Calculated properties

* hydroxylated (-111) face of monoclinic-phase ZrO2 with bridge-bonded OH at an areal density of 4.5 nm⁻², band of the Zr-O stretch of O bonded to Mo and three Zr (mixed with the Mo-O stretch of O bonded to Mo and three Zr; Zr-O stretch of O bonded to Mo and Zr; one mode per cell) at the reacting site after the step O-H* + MoO2Cl2 → O-MoO2Cl* + HCl, 1.3 nm² cell: r2SCAN+rVV10 (remark: such values missed their lab check in r2SCAN+rVV10; the product may have lower forms; less sure, as it couples to atoms that were held) ν̃_harm 526 cm-1, harmonic vibrational frequency upon H-to-D isotopic substitution 522 cm-1
* interstitial F in the subsurface of Sc-terminated ScSi(010), axes c < a < b, the most weakly bound atom of an adsorbed layer of 5.2 F atoms/nm² (3 per cell), with the others left on the surface, most stable site 2.15 to 4.3 Å deep: r2SCAN+rVV10 on rescaled rev-vdW-DF2 geometries (remark: the same calculation in rev-vdW-DF2 missed its lab check on pure metals) energy relative to adsorbed F 1.11 eV
* Mo(NH2)(CO)4* decomposition to Mo(NH)(CO)4* + H* over Mo/N-terminated β-Mo2N(001): RPBE//rev-vdW-DF2 (remark: this method puts whole depositions too far uphill; a ligand is bound by another atom than usual) reaction energy at infinite separation of the adsorbed species 0.58 eV
* amorphous In-Ga-O with In:Ga = 3:1, O atom (bonded to 2 In and 2 Ga; 3.63 Å from the defect) at interstitial H (charge +1; as a hydroxyl; nearest metals Ga at 2.5 Å, In at 2.5 Å, In at 2.6 Å, In at 2.6 Å and In at 3.1 Å): LAK on r2SCAN geometries (remark: such values missed their lab check; a learned potential made the glass) NQCC C_Q for ¹⁷O 2.93 MHz
* bare MgO(100) surface, Cl atom (in Cl3Ti; bonded to Ti; Cl-Ti 2.21 Å) of the adsorbed product of the step TiCl4 → TiCl3* + Cl*, coverage 0.71 per nm²: PBEsol ΔSCF on r2SCAN+rVV10 geometries (remark: not checked against measurements; the product may have lower forms) Cl 2p3/2 binding energy minus that of Cl bonded to Ti in gaseous TiCl4 -2.70 eV
* amorphous In-Ga-O with In:Ga = 2:1, O atom (neighbours Ga at 1.93 Å (which has 6 O), Ga at 2.02 Å (5 O), In at 2.22 Å (6 O), In at 2.23 Å (6 O); 3.0 Å from the defect) at an O vacancy (charge +2; the missing O was bonded to 2 In and 1 Ga; nearest metals Ga at 2.0 Å, In at 2.2 Å, In at 2.6 Å, In at 3.0 Å and Ga at 3.4 Å): r²SCAN (remark: not checked against measurements; a learned potential made the glass; without the cell's charged background, about 0.2 eV higher per unit of positive charge; with the core hole its sign may differ) initial-state O 1s binding energy relative to the average for oxygen in the defect-free film -0.08 eV, initial-state ΔBE(O 1s) vs. the same atom without the defect -0.36 eV
* amorphous phase of In-Ga-Zn-O with 2:1:2 cation stoichiometry, O atom (bonded to 3 In and 1 Zn; 3.02 Å from the defect) at an O vacancy (charge 0; the missing O was bonded to 1 In and 3 Zn; nearest metals Zn at 1.5 Å, In at 1.9 Å, Zn at 2.3 Å, Zn at 2.5 Å and Zn at 3.7 Å): HSE06 on r2SCAN geometries (remark: such values missed their lab check; a learned potential made the glass) NQCC C_Q for ¹⁷O 1.16 MHz
* bixbyite In2O3 (Ia-3), (Ti_{In} + O_{i}) complex, charge +1, on the In site with 6 O at 2.13 to 2.23 Å, atom: O with 1 O at 1.47 Å, 1 Ti at 1.98 Å and 1 In at 2.18 Å, part of the defect: PBEsol ΔSCF on r2SCAN geometries (remark: such values missed their lab check) O 1s core-level shift relative to the perfect crystal 2.46 eV
* pristine (110) surface of rutile SnO2, ordered monolayer of the sulfonic acid C4H10O3S (R-SO3H → RSO3* + H*, R = butyl, H* on a surface anion), 4.66 molecules per nm², 2 per cell: rev-vdW-DF2 (remark: not checked against measurements; sensitive to the slab's thickness; not every molecule is bonded to the surface) ΔE_rxn per molecule (vs uncoated surface + gas, negative if favourable) -2.33 eV, monolayer formation energy per unit area from the uncoated surface and the gas (negative if favourable) -10.9 eV/nm²
* amorphous InGaZnO4 cooled from the melt at 270 K/ps, O atom (of a hydroxyl; neighbours Zn at 1.97 Å (which has 4 O), Zn at 2.06 Å (4 O), Ga at 2.10 Å (5 O); H at 0.984 Å; 0.98 Å from the defect) at interstitial H (charge +1; as a hydroxyl; nearest metals Zn at 2.3 Å, Zn at 2.5 Å, Ga at 2.7 Å, Ga at 3.0 Å and In at 3.0 Å): LAK with a full core hole on r2SCAN geometries (remark: such values missed their lab check; a learned potential made the glass) O K-edge onset energy relative to that of the same atom in the defect-free cell 2.33 eV, O K-edge XAS centroid shift vs. the same atom in the defect-free structure 0.37 eV
* amorphous MgSiO3, reaction Mg-O + HCl → Mg-Cl + H-O of one molecule with one Mg-O bond, at one 1.92 Å bond picked as typical, with the attacked Mg bonded to 6 O, and the leaving O to 1 Si and 2 Mg at angles of 127° and 128° to the bond: r2SCAN+rVV10 (remark: a learned potential made the glass) calculated Γ-point band gap of the cell before the molecule is introduced 4.46 eV
* fluorosilicate glass (SiOF) with 7% F (modelled as Si36F8O68), reaction Si-O + HBr → Si-Br + H-O of one molecule with one Si-O bond, at one 1.62 Å bond picked for a low transition state, with the attacked Si bonded to 1 F and 3 O, and the leaving O to 2 Si at an angle of 133° to the bond: transition-state theory on r2SCAN+rVV10 (remark: not checked against measurements; the glass is a bond-switching model; rough, as the saddle's unstable mode wasn't resolved; no tunnelling or back reaction) log10(A/s⁻¹) at 900 °C (ZPE term included in A) 10.4
* zinc blende GaAs, Mo_{i} defect, net spin 1 μB at charge +1 and 0 μB at charge 0: r²SCAN (remark: such values missed their lab check) luminescence band width at 0 K for capture of an electron by the defect with charge +1 0.11 eV, 0 K emission peak width (FWHM) for capture of a VBM hole by the 0 charge state 0.11 eV
* elementary step SiCl3* → SiCl2* + Cl* on RuSi(110) (CsCl structure, Ru/Si termination) precovered with 14.4 Si nm⁻², 0.97 nm² cell: rev-vdW-DF2 (remark: not checked against measurements; the surface itself rearranges) reaction energy at infinite separation of the adsorbed species -0.04 eV
* hexagonal Zr (P63/mmc), vacancy-mediated Mn diffusion, on Zr's site, paired with a vacancy of Zr: r²SCAN (remark: this method missed its lab check on differences between solutes) diffusion activation energy at the equilibrium vacancy concentration 3.27 eV, Q at fixed vacancy concentration 0.97 eV
* sinoite (Si2N2O), (P_{Si} + P_{Si}) complex, charge -1, spin 1/2, about C1 symmetry, nucleus: Si with 1 O at 1.63 Å and 3 N at 1.71 to 1.74 Å, 2.98 Å from the atom with the most spin: DD-PBE0 on HSE06 geometries (remark: this charge is never the stable one) Voronoi spin population of the atom 0.013 electrons
* unsupported 6-cation-layer HfO2 (-111) slab cleaved from the monoclinic P21/c phase, bare, doped with 2 Dy for Hf and 1 O vacancy per 44 Å² cell, dopants in the second cation layer: PBEsol on r2SCAN+rVV10 geometries (remark: not checked against measurements; includes a move of the O vacancy to the surface) solution energy per dysprosium atom from bixbyite Dy2O3, releasing monoclinic HfO2 0.259 eV per Dy, ΔE_vac(doped) − ΔE_vac(undoped) with ΔE_vac taken as dopant-side face minus far face -0.38 eV
* the reaction SiF(CH3)3* → SiF(CH3)2* + CH3* on W(110): harmonic transition-state theory on r2SCAN+rVV10//rev-vdW-DF2 (remark: the same calculation in rev-vdW-DF2 missed its lab check on barriers; a lower path, on which other bonds change too, may exist; only an estimate, as no saddle converged) log10 of the rate constant of the forward reaction in s⁻¹ at 200 °C -1.5, log10 of the rate constant of the forward reaction in s⁻¹ at 300 °C 0.8, log10 of the rate constant of the forward reaction in s⁻¹ at 400 °C 2.4, log10 of the site-normalized backward rate constant in s⁻¹ at unit coverages, 300 °C -10.1, log10 of the probability of reaction per surface impingement from the gas at 300 °C -9.4
* the aqueous cleavage of the Si-O bond of SiF3-OHf(OH)3 (a cluster model of a silicate of Hf) by OH⁻, 3 further explicit waters, etchant at 1 mol/L, an alternative to the lowest path found, associative path: r2SCAN-D4/SMD//B3LYP-D4 (remark: this method missed its lab check; the metal has fewer neighbors than in many solids, so may react far more easily than its film; the metal may hold too few waters; forms with a further bridge, which can be much lower, were left out) maximum Gibbs energy rise from the reactants or any minimum to a later transition state at 25 °C 57.4 kJ/mol
* gaseous SbO2(OH), name: hydroxodioxoantimony: binary-encounter-Bethe (BEB) theory on G0W0 levels//ωB97X-D3(BJ) (remark: this method missed its lab check) maximum total ionisation cross section by electron impact 8.91 Å²
* an extra Ti atom in amorphous HfSiO4, charge +2, Fermi level at mid-gap, mean over cells' lowest sites: HSE06 on r2SCAN geometries (remark: not checked against measurements; a learned potential made the glass) solution energy referenced to the isolated Ti atom -6.42 eV
* α-cristobalite SiO2(101) with 4.9 single silanols per nm², band of the Hf-O stretch of O bonded to Hf and Zn (mixed with the motion of the slab's own bonds; one mode per cell) at the reacting site after the step Zn-O-H* + Hf(NMe2)4 → Zn-O-Hf(NMe2)3* + HNMe2 (earlier: ZnMe2 binds at O-H and loses Me as CH4, then H2O replaces the grafted group's Me with OH, releasing CH4), 1.6 nm² cell: rev-vdW-DF2 (remark: not checked against measurements; the product may have lower forms; less sure, as it couples to atoms that were held) infrared intensity per cell for polarization perpendicular to the surface 190 km/mol
* SiO2/Al0.25Ga0.75N stack with interfaces on the polar Al0.25Ga0.75N faces, Ga atom (bonded to 1 H at 1.88 Å and 4 N at 1.97 to 2.02 Å; bonded to the added H; 3.9 Å into the Al0.25Ga0.75N from the interface at the N face (000-1) of Al0.25Ga0.75N) at interstitial H (charge -1; 4.5 Å into the Al0.25Ga0.75N from the interface at the N face (000-1) of Al0.25Ga0.75N) in a stack: PBEsol ΔSCF on HSE06 geometries (remark: atoms' shifts narrowly missed their lab check; one small model of the interface) Ga 2p CLS vs. the same atom with the defect absent -0.65 eV, Ga 2p chemical shift due to initial-state effects, relative to the same atom in the defect-free system -0.67 eV, ΔE_B^final(Ga 2p), screening term only, vs. the same atom without the defect 0.02 eV
* 2H-MoS2 (P63/mmc), (F_{S} + O_{S}) complex, 2H polytype, at the measured lattice, charge +1, C3v symmetry, local vibrational mode: the highest of 3, shared by the defect's F and O: HSE ν_harm 582 cm-1
* interstitial H near the a-Al2O3/a-SiO2 interface, 2.6 Å into the amorphous Al2O3 from interface 1, bonded to 1 O at charge +1, bonded to 2 Al at charge -1, Fermi level at the VBM of amorphous Al2O3, against H2 molecules: r²SCAN (remark: one site in one model; not checked against measurements) E_form(q = +1) -2.29 eV
* gas-phase protolysis MoO2(acac)2 + HI → MoO2(acac)I + Hacac, Hacac: acetylacetone (enol), acac: acetylacetonate: transition-state theory with Eckart tunneling on ωB97M-V//ωB97X-D3(BJ) (remark: this method missed its lab check on rates) log10 per-collision reaction probability (HPL, 100 °C) -12.6, log10 per-collision reaction probability (HPL, 200 °C) -10.9, log10 per-collision reaction probability (HPL, 300 °C) -9.9, log10 per-collision reaction probability (HPL, 400 °C) -9.1
* reaction CH3CHCH2* → CH2CHCH2* + H* on Si-terminated IrSi(011) (axes b < a < c) precovered with 15.3 Si per nm², 1.57 nm² cell: RPBE//rev-vdW-DF2 (remark: the surface itself rearranges; an adsorbed state may be short-lived; the barrier may be too high, as the path starts above the reactants' lowest state; the layer is metastable) E_a,rev (from separately adsorbed products) 1.37 eV
* amorphous In-Ga-Zn oxide (In:Ga:Zn = 1:4:1), O atom (bonded to 2 In and 2 Ga; to 1 In and 2 Ga without the defect; 3.33 Å from the defect) at an O vacancy holding one H (charge +1; as H on metal; the missing O was bonded to 1 In, 2 Ga and 1 Zn; nearest metals Ga at 1.8 Å, In at 2.3 Å, Ga at 2.8 Å, Zn at 2.9 Å and Zn at 3.2 Å): HSE06 on r2SCAN geometries (remark: such values missed their lab check; a learned potential made the glass) NQCC C_Q for ¹⁷O 4.09 MHz
* tetragonal InAlP2 (P-4m2), Rh_{In} defect: HSE E_ZPL (hole capture, initial charge -1) 1.18 eV, Franck–Condon shift for hole capture at charge -1 0.19 eV, average phonon energy ⟨ħω⟩ for hole trapping at a defect of charge -1 35 meV, lower bound on the Huang–Rhys factor S for hole capture in charge state -1 5.4, classical activation barrier to radiationless hole capture at a centre of charge -1 1.27 eV, peak emission energy E_em for hole capture at charge -1 (if radiative) 0.99 eV
* Ir (Fm-3m), cleavage through a sheet of Hf on Ir sites in the (111) plane, 3.91 Hf per nm² or 1 per 4 primitive cells of the plane, neutral cell, cut between atomic planes 2.22 Å apart: r2SCAN+rVV10 on r2SCAN geometries (remark: not checked against measurements) change in work of separation per Hf solute atom vs. the undoped crystal, without surface relaxation 0.13 eV, peak cohesive stress in unrelaxed cleavage, approximated by the stress at r2SCAN's peak-stress opening 43.6 GPa, relative change in cohesive strength vs. the pure crystal (estimated at the r2SCAN peak-stress separation) -3.4 %
* third transition state of the Si-Ge bond rupture mechanism in the wet etching of SiGe by aqueous HF2⁻ (cluster model SiF3-Ge(SiH3)3), 3 further explicit waters, etchant at 1 mol/L, associative path; at this point: Si-Ge breaks: ωB97M-V/SMD//B3LYP-D4 Si-Ge Wiberg bond order (bond to the leaving group) 0.12, net atomic charge of the silicon centre from intrinsic atomic orbitals 2.05 e, IAO charge on the leaving Ge -0.58 e
* unpassivated (10-10) face of wurtzite ZnO, ordered monolayer of the sulfonic acid C10H5F17O3S (R-SO3H → RSO3* + H*, R = 1H,1H,2H,2H-perfluorodecyl, H* on a surface anion), 2.98 molecules per nm², 1 per cell: BEEF-vdW on rev-vdW-DF2 geometries (remark: this kind of calculation missed its lab check; such changes were mostly too negative) coating-induced work function change Δφ from the vacuum level shift under flat-band conditions 0.82 eV